| compound | case | theory | remark | minimum segregation energy over all sites, relative to a substitutional site in bulk Ir (negative if bound) [eV] |
|---|---|---|---|---|
| W-doped Σ11 (113)[1-10] symmetric tilt grain boundary in fcc Ir | one segregated atom for every 0.86 nm² of boundary | r2SCAN | this method missed its lab check | -0.05 |